## SrY8Co4 (I4/m)
r²SCAN results
avg. imaginary dielectric constant from band-to-band transitions (800–2500 nm): 34.0
average C_abs/V of a small sphere in water (λ = 700–1350 nm): 5.0 μm² per μm³
average C_abs/V of a small sphere in water (λ = 400–700 nm): 19.3 μm² per μm³

## Ti3PdAl4 (P4/mmm), (104) surface
r²SCAN results
vacuum work function: 4.55 eV

## YHfN2 (R-3m)
r²SCAN results
transport spin polarization (negative if minority spins dominate): 0.00 %
minimum directional plasma frequency: 6.13 eV
ωp (maximum over directions): 6.83 eV
electron mean free path–resistivity product λρ_0: 12.1 10⁻¹⁶ Ω m²
product of bulk resistivity and mean free path along the most favourable axis: 10.7 10⁻¹⁶ Ω m²
(ρλ)_max (worst axis): 12.9 10⁻¹⁶ Ω m²

## EuAl2S4 (Fddd), temperature: 300
r²SCAN results
remark: without scattering by spins
phonon thermal conductivity κph in the direction where it is highest, from the Boltzmann equation with r2SCAN at 300 K: 3.79 W/m·K
isotopically pure average lattice thermal conductivity at 300 K (r2SCAN, BTE): 2.90 W/m·K
lattice thermal conductivity along the a axis at 300 K from the Boltzmann transport equation with r2SCAN: 3.79 W/m·K
κ_lat,b (300 K, BTE, r2SCAN): 1.97 W/m·K
c-axis κ_lat at 300 K from first-principles Boltzmann transport (r²SCAN): 2.90 W/m·K

## Ti4Al5 (I4/mmm), (101) slab
r²SCAN results
vacuum work function: 4.08 eV

## AgS (C2/m)
optB86b-vdW results
formation energy from the elements: 0.06 eV/atom

## silver subfluoride (Ag2F) (P-3m1)
Meep, on r²SCAN+D4 results
ER of the wire-grid polarizer (WGP) at 193 nm: 16.2 dB
193 nm transmittance as a wire-grid polarizer: 33 %

## Cu2S (P43212), temperature: 900, bands: hse06, carriers: electrons, doping: 19
strained cells' levels (r²SCAN, without spin-orbit coupling) results
electron DP constant: 5.8 eV

## MgNiF6 (R-3)
r²SCAN+U+rVV10 results
magnetic moment: 0.00 μB per atom

## Mg3Se2S (Cmc21), temperature: 300
r²SCAN results
phonon thermal conductivity κph in the direction where it is highest, from the Boltzmann equation with r2SCAN at 300 K: 13.70 W/m·K
isotopically pure average lattice thermal conductivity at 300 K (r2SCAN, BTE): 12.61 W/m·K
r2SCAN BTE 4ph share of heat-carrying phonon scattering at T = 300 K: 9.9 %
phonon mean-free-path at a normalised accumulated thermal conductivity of 0.5 at 300 K (Peierls–Boltzmann equation, r²SCAN): 125.8 nm
lattice thermal conductivity along the a axis at 300 K from the Boltzmann transport equation with r2SCAN: 10.84 W/m·K
κ_lat,b (300 K, BTE, r2SCAN): 11.50 W/m·K

## Gd3MgO (Pm-3m)
r²SCAN results
shear modulus of elasticity: 39 GPa
elastic modulus: 98 GPa

## Th3In2C (P4132), (210) surface
r²SCAN results
specific surface energy: 1.07 J/m^2

## CaMg3SiN4 (I4_1/a)
HSE results
theoretical bandgap: 3.72 eV

## MgGeO3 ilmenite
HSE06, with r²SCAN's spin-orbit correction results
theoretical bandgap of the photodiode absorber: 5.94 eV

## TaV4Sb4 (I4/m)
r²SCAN+rVV10 results
formation energy from the elements: -0.23 eV/atom

## IrGeAs (P2_1/c), (100) slab
r²SCAN results
specific surface energy: 1.26 J/m^2